DFT results

IrSi (Pnma), interstitial C, most stable site, C next to 3 Ir and 2 Si, C taken from diamond; PBEsol on rescaled r²SCAN geometries (remark: not checked against measurements); E<sub>sol</sub> (no ZPE): 2.59 eV
a-InGaZnO<sub>4</sub> (cooling rate 3 K/ps), 24 Ga atoms, pristine, quenched model 8; DFT (r2SCAN) (remark: such values missed their lab check; a learned potential made the glass); average absolute nuclear quadrupole coupling constant C_Q of ⁷¹Ga across all sites: 14.6 MHz; average absolute ⁷¹Ga NQCC (C_Q) across the 16 sites bonded to 4 O atoms: 15.7 MHz; average absolute ⁷¹Ga NQCC (C_Q) across the 7 sites bonded to 5 O atoms: 12.4 MHz
decomposition of surface-bound SiHF to surface-bound SiH and fluorine adatom on Rh(111); optB88-vdW//rev-vdW-DF2 (remark: not checked against measurements); reaction energy at infinite separation of the adsorbed species: 1.04 eV
splitting of the Si–Si bond of the Si model cluster Si(SiH<sub>3</sub>)(OH)<sub>2</sub>-SiH<sub>3</sub> by HF acting with HCl under aqueous conditions, associative mechanism, 3 additional explicit waters, preformed etchant complex at 1 mol/L; PBE0-D3(BJ)/SMD//B3LYP-D4 (remark: this method missed its lab check); complexation free energy at 25 °C (reactant complex minus separated reactants): 13.5 kJ mol⁻¹; first transition-state free energy with respect to infinitely separated reactants (silicon–fluorine bond formation and hydrogen transfer, 25 °C): 71.0 kJ mol⁻¹; ΔG(INT) vs. separated reactants (adduct, 25 °C): 63.3 kJ mol⁻¹; G<sub>rel</sub> of TS2 (Si–Si scission + 2 H transfers, 25 °C, zero at isolated reactants): 92.0 kJ mol⁻¹; relative Gibbs energy of the post-reaction complex (25 °C, separated reactants as zero): -90.3 kJ mol⁻¹